Computed values

surface reaction *HBr → *Br + *H on the Mo(110) surface already carrying 6.2 bromine atoms per nm², supercell area of 1.12 nm² by rev-vdW-DF2 (remark: the saddle is mainly another motion than the bond's breaking) → Br-H distance in the transition state (breaking bond) 1.47 Å, magnitude of the transition state's imaginary frequency (rigid slab) 238 cm-1, net Bader charge on the adsorbate in the transition state -0.01 e, zero-point correction to the forward barrier -0.03 eV